formula	symmetry	system	method	result
Mo1 Si2 Ti1	P21/m	-1.2% uniaxial strain parallel to [001]	PBEsol	volume 14.1 Å³/atom
SrAl2ZrO6	P4/mmm	-	HSE06	calculated band gap 3.10 eV